Simulation summary

Calculations on PbO2 (100) [No. 62] (12.2 Å thick) with PBEsol+D3(BJ) yield an electronic DOS in a window of about ±0.2 eV centered on the Fermi energy of 0.236 states/eV per atom.
With r²SCAN, we obtain for the (10-10) surface of Sc2Co3Si [P63/mmc] (12.9 Å film) an electronic DOS in a window of about ±0.2 eV centered on the Fermi energy of 0.925 states/eV per atom.
Calculations on Sc2Ge (001) [No. 129] (22.3 Å thick) with HSE06 yield an electronic DOS in a window of about ±0.2 eV centered on the Fermi energy of 0.294 states/eV per atom.
Calculations on the (100) surface of TiV2N [P4/nmm] (9.0 Å film) with PBEsol yield an electronic DOS in a window of about ±0.2 eV centered on the Fermi energy of 0.954 states/eV per atom.